With r2SCAN, we obtain for Sn2B2O5 (P1) (remark: signs depend on the cell's orientation) an ions' part of the Pockels coefficient (r23) of -1.74 pm/V, an ions' part of the Pockels coefficient (r11) of -0.62 pm/V, an ions' part of the Pockels coefficient (r13) of 0.93 pm/V, an ions' part of the Pockels coefficient (r51) of -0.51 pm/V, an ions' part of the Pockels coefficient (r32) of 0.42 pm/V and an ions' part of the Pockels coefficient (r31) of -0.20 pm/V.
Calculations on layered α-lithium aluminate (at 600 K) with r2SCAN yield a lattice thermal conductivity (a) of 13 W/(m K), a lattice thermal conductivity (b) of 13 W/(m K) and a lattice thermal conductivity (c) of 5.2 W/(m K).
Calculations on wurtzite BAs (P63mc) (at 300 K) with r2SCAN yield a lattice thermal conductivity (a) of 1200 W/(m K), a lattice thermal conductivity (b) of 1200 W/(m K) and a lattice thermal conductivity (c) of 890 W/(m K). Experiment gives BAs (zincblende, F-43m) a thermal conductivity of 1180 W/(m K) (single crystal, 298 K, isotopically pure 11B, highest of many spots, time-domain thermoreflectance) and a thermal conductivity of 1260 W/(m K) (single crystal, 298 K, isotopically pure 10B, highest of many spots, time-domain thermoreflectance).
Calculations on trigonal SrRuTeO₆ (P312) with r²SCAN and HSE06 yield a largest shear thickness coupling k2 of 0.3 %, a largest clamped film e31f of 0.19 C/m² and a largest harvesting figure of 0.33 GPa.
With r²SCAN+U and HSE06, we obtain for rhombohedral Zn₂FeRh₃O₈ (R3̄m) an electronic permittivity of 5.47, an ionic permittivity of 6.39, a refractive index of 2.34, a birefringence of 0.070, a reflectance below the gap of 0.161 and an electronic polarisability of 21.9 Å³ per formula unit.
With r2SCAN, we obtain for Sr2PtTiO6 (P21/c) a vibrational free energy (50 K) of 60 meV/atom, a vibrational free energy (100 K) of 58 meV/atom, a vibrational free energy (200 K) of 48 meV/atom, a vibrational free energy (298 K) of 29 meV/atom, a vibrational free energy (600 K) of -65 meV/atom and a vibrational free energy (1000 K) of -246 meV/atom.
With r2SCAN, we obtain for the Te 3d level in L11 silver antimony telluride (reference: NiTe2, in space group 164) a binding energy from the Fermi level of 572.52 eV, a binding energy shift of -0.10 eV, an initial state part of the shift of -0.32 eV and a screening part of the shift of 0.22 eV.
With r²SCAN+U, we obtain for rhombohedral Sc₃VO₆ (R3̄) a mean linear thermal expansion (1000 K) of 9.0 ppm/K and a mean linear thermal expansion (1300 K) of 9.1 ppm/K.
With r²SCAN+rVV10, we obtain for rhombohedral Ge₂TeSe (R3m) a switching barrier upper bound of 50.5 meV/atom, a polar well depth upper bound of -11.9 meV/atom, an ideal switching field upper bound of 13.2 MV/cm and a non-polar reference's energy above the crystal of -11.9 meV/atom.
With r2SCAN, we obtain for cubic RbSm₃F₁₀ (Fm3̄m) (at 600 K) a cubic forces at classical thermal displacements percent of harmonic of 27, a four phonon percent of heat carrying phonons scattering of 19 and a tunnelling percent of conductivity of 32.
Calculations on CdCN3H6I3 (Cc) with HSE06 yield an electronic permittivity of 3.30, a refractive index of 1.82, a birefringence of 0.092, a reflectance below the gap of 0.084 and an electronic polarisability of 26.9 Å³ per formula unit.
Calculations on orthorhombic InSbS₄ (Imma) (at 600 K) with r2SCAN yield a median free path (heat carriers) of 33 nm, a median speed (heat carriers) of 2.3 km/s and a median lifetime (heat carriers) of 13 ps.